Calculated properties

| crystal | system | functional | remark | result |
|---|---|---|---|---|
| the reactant complex of the gas-phase oxidative addition Ru(CH2CHCH2)2 + N2H4 → Ru(CH2CHCH2)2(NH2)2 | singlet | ωB97X-D3(BJ) | - | length of the N-N bond cleaved in the reaction 1.43 Å; Mayer bond order of the N-N bond cleaved in the reaction 1.07; Ru–N bond length (shorter bond formed by the reaction) 2.18 Å; MBO of the shorter Ru–N bond formed by the reaction 0.36; Ru···N separation for the longer bond made in the reaction 3.09 Å; Mayer bond order (MBO) of the longer Ru–N bond made in the reaction 0.00 |
| gas-phase oxidative addition Cu(hfac) + N2H4 → Cu(hfac)(NH2)2 | hfac: hexafluoroacetylacetonate | ωB97X-D3(BJ) | - | interatomic distance across the former N–N bond in the product 2.51 Å; N–N Mayer bond order in the product (cleaved bond) 0.15; product-state d(Cu–N) for the shorter new bond 1.82 Å; Mayer bond order, Cu–N (shorter new bond, product) 0.97; longer new Cu-N bond length in the product 1.83 Å; MBO of the longer newly formed Cu–N bond in the product 0.97 |
| gas-phase oxidative addition of N2H4 to IrH(PF3)3 to form IrH(NH2)2(PF3)3 | - | ωB97X-D3(BJ) | a species has a lower, rearranged form; a species is a high-lying triplet, not what would really form | interatomic distance across the former N–N bond in the product 3.88 Å; N–N Mayer bond order in the product (cleaved bond) 0.13; interatomic distance R(Ir-N) of the newly created bond in the product 1.97 Å; Mayer bond index for the Ir-N bond formed in the product 1.05; net atomic charge of Ir in the product from Hirshfeld population analysis 0.03 e |